{"formula": "amorphous InGaZnO4 of low density (4.75 g/cm³)", "case": "Ga atom (bonded to 4 O at 1.78 to 1.97 Å), defect-free, quenched sample 1", "xc": "r2SCAN", "remark": "such values missed their lab check; a learned potential made the glass", "C_Q(⁷¹Ga) [MHz]": 27.2, "asymmetry parameter η of the electric field gradient tensor": 0.82}
{"formula": "a-In–Ga–Zn–O with cation ratio In:Ga:Zn = 1:3:2", "case": "Ga atom (bonded to 4 O; 2.67 Å from the defect) at an O vacancy holding two H (charge 0; as two H on metals; the missing O was bonded to 2 Ga and 1 Zn; nearest metals Ga at 1.9 Å, Ga at 2.0 Å, Zn at 2.2 Å, Ga at 3.1 Å and Ga at 3.2 Å)", "xc": "r2SCAN", "remark": "such values missed their lab check; a learned potential made the glass", "C_Q(⁷¹Ga) [MHz]": 17.5, "asymmetry parameter η of the electric field gradient tensor": 0.67}
{"formula": "am-Ga2O3", "case": "Ga atom (bonded to 5 O at 1.87 to 1.98 Å) (the lower in coupling of 2 such), defect-free quenched configuration #4", "xc": "r2SCAN", "remark": "such values missed their lab check; a learned potential made the glass; the sign means little, as η is near 1", "C_Q(⁷¹Ga) [MHz]": -9.7, "asymmetry parameter η of the electric field gradient tensor": 0.94}
{"formula": "a-In–Ga–Zn–O with cation ratio In:Ga:Zn = 1:1:2", "case": "Ga atom (neighbours O at 1.82, 1.83, 1.85 and 1.91 Å; nearest metal Ga at 2.91 Å; 2.4 Å from the defect) at interstitial H (charge +1; as a hydroxyl; nearest metals Ga at 2.4 Å, Ga at 2.6 Å, In at 2.8 Å, Zn at 3.1 Å and In at 3.3 Å)", "xc": "LAK on r²SCAN geometries", "remark": "such values missed their lab check; a learned potential made the glass", "C_Q(⁷¹Ga) [MHz]": 17.4, "asymmetry parameter η of the electric field gradient tensor": 0.08}
{"formula": "amorphous InGaO_x (In/Ga = 1/2)", "case": "Ga atom (bonded to 4 O; 2.46 Å from the defect) at interstitial H (charge +1; as a hydroxyl; nearest metals Ga at 2.4 Å, Ga at 2.5 Å, In at 2.6 Å, In at 2.9 Å and In at 3.1 Å)", "xc": "LAK on r²SCAN geometries", "remark": "such values missed their lab check; a learned potential made the glass", "C_Q(⁷¹Ga) [MHz]": 8.0}
{"formula": "a-In–Ga–Zn–O with cation ratio In:Ga:Zn = 1:1:4", "case": "Ga atom (bonded to 4 O; 3.85 Å from the defect) at an O vacancy holding one H (charge +1; as H on metal; the missing O was bonded to 1 In and 3 Zn; nearest metals Zn at 1.7 Å, Zn at 1.9 Å, In at 2.2 Å, Zn at 2.5 Å and Ga at 3.6 Å)", "xc": "r2SCAN", "remark": "such values missed their lab check; a learned potential made the glass", "C_Q(⁷¹Ga) [MHz]": -16.9, "asymmetry parameter η of the electric field gradient tensor": 0.66}
{"formula": "amorphous GaZnO_x (Ga/Zn = 1/1)", "case": "Ga atom (bonded to 4 O; 3.72 Å from the defect) at an O vacancy (charge +2; the missing O was bonded to 2 Ga and 2 Zn; nearest metals Ga at 1.8 Å, Ga at 2.4 Å, Zn at 2.5 Å, Zn at 2.8 Å and Zn at 2.8 Å)", "xc": "LAK on r²SCAN geometries", "remark": "such values missed their lab check; a learned potential made the glass; includes a lasting rearrangement of the glass", "C_Q(⁷¹Ga) [MHz]": -17.7}
{"formula": "a-In–Ga–Zn–O with cation ratio In:Ga:Zn = 2:3:1", "case": "Ga atom (bonded to 4 O; to 5 O without the defect; 3.26 Å from the defect) at interstitial H (charge +1; as a hydroxyl; nearest metals Ga at 2.6 Å, Zn at 2.6 Å, Ga at 2.6 Å, Ga at 2.9 Å and Ga at 3.3 Å)", "xc": "HSE06 on r²SCAN geometries", "remark": "such values missed their lab check; a learned potential made the glass", "C_Q(⁷¹Ga) [MHz]": 17.6}